Simulation summary

Calculations on N on C's site next to interstitial H in 4H-SiC [P63mc] (in its lowest form at each charge) with hybrid DFT (HSE06) (remark: the pair may not be bound; not checked against measurements) yield a Fermi level above EV at which the stable charge state changes between +2 and 0, for a hydrostatic volume change of -1.5% of 1.178 eV, a Fermi level above EV at which the stable charge state changes between +2 and 0, for a hydrostatic volume change of +1.5% of 1.180 eV, a (+2/0) charge transition level above the VBM at -2% biaxial strain in the (001) plane of 1.081 eV, a (+2/0) charge transition level above the VBM at -1% strain under uniaxial stress along [100], most favorable defect orientation of 1.108 eV and a (+2/0) charge transition level above the VBM at +1% strain under uniaxial stress along [100], most favorable defect orientation of 1.161 eV.